DFT results

monoclinic ZrO$_2$, nitrogen–vacancy defect pair (N$_{\mathrm{O}}$–v$_{\mathrm{O}}$), charge 0, spin 1/2, on the O site with 4 Zr at a mean 2.21 Å and the O site with 3 Zr at a mean 2.09 Å, about C1 symmetry, nucleus: Zr with 6 O at 2.08 to 2.28 Å and 1 N at 2.21 Å, 6.23 Å from the atom with the most spin
functional: DD-PBE0 on HSE06 geometries
remark: hardly checked against measurements for such a metal; the orbital term is left out, and may be large; the isotropic part lacks core polarization
axial ⁹¹Zr hyperfine coupling b (A∥ = a + 2b): -0.91 MHz